Calculated properties

| crystal | case | functional | remark | Fermi-contact term A_iso for N-14, atom of highest spin density, q = +4 [MHz] |
|---|---|---|---|---|
| N in place of O with additional H near the interface of amorphous SiO2 atop amorphous InGaZnO4 in model 2 | 3.5 Å deep in a-InGaZnO4, measured from interface 2 | DFT-HSE06 | one site in one model; the passivant doesn't stay bonded at the defect; its depth differs with its charge; this method missed its lab check | 16.0 |